Simulation summary

When VSe5 (space group Cmcm) (spins ferromagnetic) is calculated with r2SCAN-L (remark: doubtful: it includes the strain energy of another functional's geometry), the formation energy per atom is -0.4 eV/atom.
We ran r2SCAN on Y3Ni2CuAl3 (space group P-62m, hexagonal) and found that its formation energy per atom is -0.6 eV/atom.
When CaHgGe (space group P63/mmc, hexagonal) is calculated with HSE06 (remark: doubtful: it includes the strain energy of another functional's geometry), the formation energy per atom is -0.5 eV/atom.
We ran r2SCAN on BiRhF6 (space group R-3) (remark: doubtful: it relaxed to a cell whose proportions differ from the given one's by over 8%) and found that its formation energy per atom is -2.2 eV/atom.
We ran PBEsol on CrPd2Cu6 (space group C2/m) and found that its formation energy per atom is 0.0 eV/atom.
We ran r2SCAN on Y3Ga2SnGe (space group Cm, monoclinic) and found that its formation energy per atom is -0.8 eV/atom.
When Sr2HfPtO6 (space group Fm-3m, cubic) is calculated with r2SCAN, the formation energy per atom is -2.8 eV/atom.
When Pd3Pt3Ge8 (space group Pm, monoclinic) (Pm chemical order, 75% hetero-pairs) is calculated with r2SCAN, the formation energy per atom is -0.3 eV/atom.
We ran r2SCAN on Hf2ZnC (space group Cmcm, orthorhombic) and found that its formation energy per atom is -0.7 eV/atom.
We ran PBEsol on monoclinic NaSbS2 (initial space group C2/c) and found that its formation energy per atom is -0.7 eV/atom.
We ran rSCAN on Rb3AlF6 (space group I4/mmm, tetragonal) (remark: doubtful: it includes the strain energy of another functional's geometry) and found that its formation energy per atom is -3.3 eV/atom.
We ran r2SCAN+rVV10 on LiTiPb2O6 (space group I4/m) (remark: doubtful: it includes the strain energy of another functional's geometry) and found that its formation energy per atom is -1.8 eV/atom.
When cubic Laves phase PuRu2 is calculated with PET-OMat-S (machine-learned potential), the formation energy per atom is -0.2 eV/atom.
We ran WC on Rh3Ni3Ru2Al8 (space group P4/mmm, tetragonal) (remark: doubtful: it includes the strain energy of another functional's geometry) and found that its formation energy per atom is -0.8 eV/atom.
We ran r2SCAN on Au4CuSn4 (space group I-42m, tetragonal) and found that its formation energy per atom is -0.1 eV/atom.
We ran SCAN+rVV10 on TiNbCo2Si4 (space group P-4m2, tetragonal) (remark: doubtful: it includes the strain energy of another functional's geometry) and found that its formation energy per atom is -0.3 eV/atom.
We ran HSE06 on NiS2F2 (space group C2/m, monoclinic) (remark: doubtful: it includes the strain energy of another functional's geometry) and found that its formation energy per atom is -1.1 eV/atom.
We ran BEEF-vdW on TlRbSn2O3 (space group R-3m, rhombohedral) and found that its formation energy per atom is -1.3 eV/atom.
When Mn3Fe2Ni2 (space group Imm2, orthorhombic) is calculated with HSE06 (remark: doubtful: it includes the strain energy of another functional's geometry), the formation energy per atom is 0.4 eV/atom.
We ran HSE06+D3(BJ) on ordered Hf0.5Ti0.5Te2 (space group P-1, triclinic) (remark: doubtful: it includes the strain energy of another functional's geometry) and found that its formation energy per atom is -0.9 eV/atom.
We ran HSE06 on ZrCu4Cd (space group F-43m, cubic) and found that its formation energy per atom is -0.1 eV/atom.
When Pb5Mg2Se2Te5 (space group R3m, rhombohedral) is calculated with r2SCAN, the formation energy per atom is -0.7 eV/atom.
When Nb5Co2 (space group I4/mmm) is calculated with HSE06, the formation energy per atom is 0.2 eV/atom.
We ran OFR2 on NiAu2CuIn2 (space group P3m1, trigonal) (remark: doubtful: it includes the strain energy of another functional's geometry) and found that its formation energy per atom is 0.0 eV/atom.